B4 ZnO, O-site vacancy, charge +1, spin 1/2, about C3v symmetry, nucleus: Zn with 3 O at 1.93 to 1.94 Å, with the most spin, mean of 3 alike by DD-PBE0 on HSE06 geometries (remark: this charge is never the stable one; the isotropic part lacks core polarization) → a_iso(⁶⁷Zn) 68.1 MHz, ⁶⁷Zn anisotropic hyperfine constant b (A∥ = a + 2b) 5.61 MHz